Compound & System & Functional & Remark & lg θ_eq for molecular adsorption at 250 °C, with no reactions considered \\
\hline
amorphous SiO2 with 4.1 OH per nm² & 1,2-ethanedithiol adsorbed, 1.45 nm² cell, gas at 10 Pa & transition-state theory on HSE06-D3(BJ)//r2SCAN+rVV10 & not checked against measurements; one patch of a glass that a learned potential made; the slab has a lower form & -3.4 \\